When a Hf substitutional on Ta (Hf_Ta) (next to 4 Ir and 4 Mo) in orthorhombic Ta4Mo3Ir in Pmmm, No. 47 (with 6.25% hafnium) is calculated with HSE06 hybrid DFT, the density of states within about 0.4 eV of the Fermi energy is 0.423 states/eV per atom.
We ran TM on a neutral missing Cu atom (v_Cu) in cubic CuPtSb in F-43m, No. 216 (24 atoms/cell) and found that its density of states within about 0.4 eV of the Fermi energy is 0.501 states/eV per atom.